First-principles data

BN in F-43m, cubic, C(B)-Mg(B) associate, charge -1, spin 1/2, about C1 symmetry, nucleus: B with 4 N at 1.56 to 1.57 Å, 2.35 Å from the atom with the most spin | PBEsol on HSE06 geometries (remark: this charge is never the stable one) | ¹¹B isotropic HFCC 15.1 MHz | b(¹¹B) (A∥ = a + 2b) 0.87 MHz | e²qQ/h for ¹¹B -0.19 MHz | atomic spin population (Voronoi partitioning) 0.018 electrons